According to MACE-MPA-0+D3(BJ) (machine-learned potential), a neutral O interstitial in In2Al3P2Sb3 (Cm) (30-atom cell, from the pure elements) has a formation energy of -3.14 eV. At the DFT (LDA) level, a neutral As vacancy (site 5 of 8) in In5Al3As8 (Cm) (32-atom cell, from the pure elements) (remark: doubtful: it includes the strain energy of another functional's geometry) shows a formation energy of 3.02 eV.